Computed values

- amorphous Al2O3 with a surface OH density of 7.2 nm⁻², surface O atom (bonded to H, and to C of the adsorbate; donating an H bond to O; 1.1 Å below the adsorbate-free surface's top heavy atom) beside reacted C2H2 (turned into C2H3O (with OH from the slab, on Al)), adsorbed at an areal density of 0.90/nm²: PBEsol ΔSCF on r2SCAN+rVV10 geometries (remark: one small patch, and a learned potential made the glass; the surface is metastable, as it has a lower form; other products may be lower) core-level O 1s binding energy (from the vacuum level of the adsorbate-free surface, calibrated to one measured line) 537.84 eV, core-level O 1s binding-energy shift (relative to the substrate's own line) 1.80 eV
- 4H-CSi [P63mc], cobalt at an interstitial site, overall spin moment 2 μB when the defect charge is +1, 1 μB when it is 0, metastable arrangement when it is +1: HSE06 + one-dimensional multiphonon theory (remark: one charge is never the lowest (negative U); from an extrapolated curve; other routes probably dominate; such values missed their lab check badly, and real capture can be far faster) direct multiphonon capture cross-section at 150 K (hole capture at charge 0) 1.6e-19 cm², direct multiphonon capture cross-section at 450 K (hole capture at charge 0) 6.9e-19 cm², direct multiphonon capture coefficient at 300 K (hole capture at charge 0) 2.6e-12 cm³/s, activation energy of the capture cross-section near 300 K (hole capture at charge 0) 0.04 eV
- the reaction CH3CH2OH* → CH3CH2O* + H* on Rh(111): r2SCAN+rVV10//rev-vdW-DF2 (remark: not checked against measurements; the slab's lower magnetic state isn't used) reaction energy (each species adsorbed separately) -0.34 eV
- polar orthorhombic (Pca21) Hf0.5Zr0.5O2, (111) film at -2% biaxial strain, one quasi-random Hf16Zr16O64 cell, uniform polarization reversal with oxygen crossing the cation planes, through Pbcm: r2SCAN+rVV10 (remark: not checked against measurements) switching barrier 132.1 meV per formula unit, spontaneous polarization (half the charge switched along c) 65.3 μC/cm², spontaneous polarization (normal to the film) 39.0 μC/cm²
- elementary step MoO2Br2* → MoOBr2* + O* on C2H5-covered Mo(110) with 3.6 preadsorbed C2H5 per nm², surface cell area 1.12 nm²: rev-vdW-DF2 (remark: this method missed its lab check on clean surfaces' barriers; the layer rearranges into a higher form than its reference, and a lower one may exist) energy of the transition state relative to the gas-phase reactant -4.66 eV, energy of the transition state less that on the clean surface, both relative to the gas 0.42 eV
- Mo/N-terminated β-Mo2N(001) covered with atomic bromine, surface cell area 1.08 nm²: optB88-vdW//rev-vdW-DF2 (remark: not checked against measurements) mean formation energy per adsorbate (0.9 per nm², against Br2(g)) -2.74 eV, mean formation energy per adsorbate (1.9 per nm², against Br2(g)) -2.74 eV, mean formation energy per adsorbate (3.7 per nm², against Br2(g)) -2.69 eV, mean formation energy per adsorbate (5.6 per nm², against Br2(g)) -2.65 eV, mean formation energy per adsorbate (6.5 per nm², against Br2(g)) -2.48 eV, mean formation energy per adsorbate (7.4 per nm², against Br2(g)) -2.29 eV
- diamond cubic Si [Fd-3m], gold at a substitutional site neighboring oxygen at an interstitial site, defect charge +1, Cs point symmetry: HSE06 at r2SCAN's lattice mean distance from O to 2 Si neighbours (for the defect's O, 64-site cell, one k-point) 1.630 Å
- gas-phase reaction TeMe(NHtBu) → TeMe + NHtBu: a collision-limit estimate on ωB97M(2)//PBE0-D3(BJ) (remark: not checked against measurements; spin-orbit coupling is treated only roughly) log10 of an upper bound on the high-pressure rate constant in s⁻¹ (200 °C) -4.1, log10 of an upper bound on the high-pressure rate constant in s⁻¹ (300 °C) -0.1, log10 of an upper bound on the high-pressure rate constant in s⁻¹ (400 °C) 2.8
- Cu2O [Pn-3m], nickel at an interstitial site: G0W0 from r2SCAN + r2SCAN relaxation energies (remark: a lower state may be missing; spin-orbit coupling matters here, and is left out; less sure for a partly filled d or f shell; not converged with the cell's size; not checked against measurements) transition level above valence band (+1/0) 0.57 eV
- amorphous In-Ga-Zn oxide (In:Ga:Zn = 2:2:1), Ga atom (neighbours O at 1.88, 1.89, 1.95, 2.01 and 2.08 Å; nearest metal Zn at 2.80 Å), defect-free, quenched sample 6: r2SCAN ΔSCF (remark: not checked against measurements; a learned potential made the glass) core-level Ga 2p binding-energy shift (relative to its element's mean in the defect-free film) -0.11 eV
- α-cristobalite SiO2(101) with 4.9 single silanols per nm², surface O atom (bonded to H and Si, and to Hf of the adsorbate; level with the adsorbate-free surface's top heavy atom) beside the adsorbed product of the step O-HfCl2(OH)* + H2O → O-HfCl(OH)2* + HCl (earlier: HfCl4 binds at O-H and loses Cl as HCl, then H2O replaces the grafted group's Cl with OH, releasing HCl), coverage 0.61 per nm²: HSE06 ΔSCF on r2SCAN+rVV10 geometries (remark: its lab check passed, but had no case like this; the product may have lower forms) core-level O 1s binding energy (from the vacuum level of the adsorbate-free surface, calibrated to one measured line) 539.69 eV, core-level O 1s binding-energy shift (relative to the substrate's own line) 1.74 eV
- amorphous indium gallium zinc oxide with an atomic ratio of In:Ga:Zn = 5:1:6, O atom (bonded to 3 Zn; 2.62 Å from the defect) at an O vacancy holding one H (charge +1; as H on metal; the missing O was bonded to 2 In and 2 Zn; nearest metals Zn at 2.0 Å, In at 2.2 Å, Zn at 2.2 Å, In at 2.3 Å and Ga at 3.7 Å): LAK on r2SCAN geometries (remark: such values missed their lab check; a learned potential made the glass) quadrupole coupling C_Q of ¹⁷O -3.00 MHz
- amorphous indium gallium zinc oxide with an atomic ratio of In:Ga:Zn = 2:1:3, O atom (bonded to 3 In and 1 Zn; 3.75 Å from the defect) at an O vacancy holding two H (charge +2; as one H on metal and a hydroxyl; the missing O was bonded to 1 In and 2 Zn; nearest metals Zn at 1.9 Å, In at 2.2 Å, Zn at 2.4 Å, In at 3.1 Å and Zn at 3.6 Å): r²SCAN (remark: not checked against measurements; a learned potential made the glass; without the cell's charged background, about 0.2 eV higher per unit of positive charge; with the core hole its sign may differ) initial-state O 1s binding-energy shift (relative to its element's mean in the defect-free film) 0.26 eV, initial-state O 1s binding-energy shift (relative to the same atom without the defect) 0.20 eV
- the gas-phase dissociation borazine → H5B3N3 (SMILES [B]1NBNBN1) + H: PBE0-D3(BJ)//ωB97X-D3(BJ) (remark: not checked against measurements) bond dissociation energy at 0 K 4.41 eV
- Ta(NH2)Cp2 adsorbed on N-terminated ε-TaN(10-11): rev-vdW-DF2 (remark: this method missed its lab check) formation energy (against Ta(s), CH4(g), NH3(g) and H2(g)) 7.06 eV
- WF6 on H-precovered Ru(0001) at one monolayer, H in fcc hollows, undissociated, 0.99 molecules/nm²: r2SCAN+rVV10 shortest nonbonded distance from adsorbate F to surface Ru 3.38 Å, largest change in W-F bond length on adsorption 0.011 Å
- amorphous indium gallium zinc oxide with an atomic ratio of In:Ga:Zn = 4:2:3, O atom (bonded to 2 In, 1 Ga and 1 Zn; 2.71 Å from the defect) at interstitial H (charge -1; as H on metal; nearest metals In at 2.0 Å, In at 2.0 Å, In at 2.3 Å, Zn at 3.0 Å and Zn at 3.0 Å): r²SCAN (remark: such values missed their lab check; a learned potential made the glass; usually not the lowest form at this charge; includes a lasting rearrangement of the glass) quadrupole coupling C_Q of ¹⁷O 3.73 MHz, field-gradient asymmetry η 0.29
- stack of MoSe2, MoSe2 and WSe2 (bottom to top) in AbA BcB AbA stacking, stacking written from the bottom layer up, anion sites capitalized, lattice mismatch fully accommodated by strain: rev-vdW-DF2 (remark: not checked against measurements) spacing between the facing atomic planes of layers 1 and 2 (from the bottom) 3.154 Å, spacing between the facing atomic planes of layers 2 and 3 (from the bottom) 3.166 Å
- adsorbate-free Y2O3(111) (bixbyite), reaction Y* + SiCl4(g) → [1 Si in Y's place, with 1 Cl adsorbed]* + YCl3(g) at a top Y atom (originally bonded to 5 O), 1.94 nm² surface cell: r2SCAN+rVV10 (remark: not checked against measurements) reaction energy of the conversion -1.90 eV
- TiSi2 [Fddd], F trapped at a vacancy of Ti: RPBE on rescaled r2SCAN geometries (remark: not checked against measurements) log10 of the vacancies per host atom needed to trap half of the F (100 °C) -25.2, log10 of the vacancies per host atom needed to trap half of the F (400 °C) -14.2, log10 of the vacancies per host atom needed to trap half of the F (800 °C) -9.1
- Cl substituting for Al at the Σ5 (310)[001] symmetric tilt grain boundary in RhAl with the CsCl structure, substituting on the most compressed Al site, one solute atom per 0.84 nm²: r²SCAN (remark: not checked against measurements) segregation energy from a substitutional site in bulk RhAl (negative if bound) 0.24 eV
- C₃≡Si• centre near the nitrided SiO2/4H-SiC interfaces on the polar faces, 0.7 Å into the 4H-SiC from interface 1, the Si face, (0001), of 4H-SiC against nitrided SiO2, total charge 0, reaction: Si• + HF → Si-F + H: RPBE (remark: one path at one site in one model; the products have a lower arrangement; not checked against measurements) reverse barrier 0.83 eV
- Ge(100)-(2×1), with one H on each dimer atom, reaction Ge-H* + SiH4 → Ge-SiH3* + H2, 1.28 nm² cell: r2SCAN+rVV10 (remark: not checked against measurements; other bonds change too) reaction energy (from the separated reactants to the adsorbed products) -0.32 eV, reaction energy (from the separated reactants to the separated products) -0.30 eV, desorption energy of the gaseous product 0.02 eV
- OH-terminated wz-CoO(0001), 5.7 bridge-bonded OH per nm², a model for cobalt's native oxide, inhibitor layer of acetic acid (bound by AcOH + OH* → C2H3O2* + H2O), 1.40 nm² supercell: HSE06-D3(BJ)//r2SCAN+rVV10 (remark: r2SCAN+rVV10 missed its lab check on layers' densities and losses) saturation coverage (until sites run out or further molecules gain over 1.0 eV less than the first) 5.7 molecules per nm²
- amorphous In-Zn oxide (In:Zn = 1:1), O atom (bonded to 4 In; 3.47 Å from the defect) at an O vacancy (charge 0; the missing O was bonded to 3 In; nearest metals In at 1.8 Å, In at 1.9 Å, In at 2.7 Å, Zn at 3.0 Å and Zn at 3.3 Å): r²SCAN (remark: such values missed their lab check; a learned potential made the glass) quadrupole coupling C_Q of ¹⁷O -2.01 MHz, field-gradient asymmetry η 0.62
- wurtzite Zn0.67Mg0.33O doped with 16.7% Be on the cation sites, cell and ions relaxed to zero stress, single Zn24Mg16Be8O48 SQS cell: r2SCAN+rVV10 (remark: not checked against measurements) static permittivity perpendicular to c (at fixed strain) 7.47, static permittivity along c (at fixed strain) 8.53
- LaPt2B [P6222], r2SCAN structure: PBEsol + Boltzmann transport with a constant mean free path (remark: the same calculation in r2SCAN missed its lab check; a component's sign depends on the scattering that is assumed) ordinary weak-field Hall coefficient at 295 K (negative if electron-like) (field along a) 0.584 ×10⁻¹⁰ m³/C, ordinary weak-field Hall coefficient at 295 K (negative if electron-like) (field along c) -20.4 ×10⁻¹⁰ m³/C, ordinary weak-field Hall coefficient at 295 K (negative if electron-like) (averaged over directions) -6.40 ×10⁻¹⁰ m³/C
- wurtzite AlN with Sc on an Al site and O on an N site, paired, at the 180° domain wall on (21-30), IDB* wall with one kink per 2.5 unit cells, moving by kink propagation, q = +1, defect sites (0.333, 0.667, 0) and (0.333, 0.667, 0.5) in the non-polar parent cell, wall area per defect 82 Å²: r2SCAN+rVV10 (remark: not checked against measurements) barrier for the same area of wall without the defect 1.025 eV
- bare CoSi2(111), ending in a Si-Co-Si trilayer, O atom (bonded to 2 O) of intact adsorbed O3, coverage 0.91 per nm²: PBEsol ΔSCF on r2SCAN+rVV10 geometries (remark: not checked against measurements; at best metastable, as a reacted form is lower) core-level O 1s binding-energy shift (relative to O bonded to 2 O in gaseous O3, after adding the adsorbate-free surface's work function) -9.97 eV
- amorphous HfO2 with 6.7 OH per nm², reaction [C5H7O2]* + Hf(NEtMe)4 → NEtMe* + [C5H7O2]Hf(NEtMe)3* (Hf(NEtMe)4 = tetrakis(ethylmethylamido)hafnium) at a full inhibitor layer of acetylacetone (enol) (bound by Hacac + OH* → C5H7O2* + H2O; 3.3 per nm²), 1.19 nm² cell: optB88-vdW//r2SCAN+rVV10 (remark: not checked against measurements; a higher saddle may lie on the way; an unconfirmed saddle; one patch of a glass that a learned potential made) transition-state energy (relative to the separated reactants) 1.37 eV
- amorphous In-Ga oxide (In:Ga = 2:1), O atom (bonded to 3 In and 1 Ga; 3.03 Å from the defect) at interstitial H (charge +1; as a hydroxyl; nearest metals Ga at 2.5 Å, Ga at 2.6 Å, Ga at 2.6 Å, In at 2.8 Å and In at 2.9 Å): HSE06 on r2SCAN geometries (remark: such values missed their lab check; a learned potential made the glass) quadrupole coupling C_Q of ¹⁷O -2.98 MHz
- hydroxylated monoclinic ZrO2(-111), with 4.5 bridging OH per nm², recoil ejection of OH from the surface, center-of-mass impulse on OH along the outward normal, with its O atom 0.39 Å below the highest atom and 2 O-Zr bonds to the substrate, cell area 1.33 nm², T = 0 K: r²SCAN (remark: not checked against measurements) frozen-atom removal energy (to take neutral OH far away with every atom frozen) 5.62 eV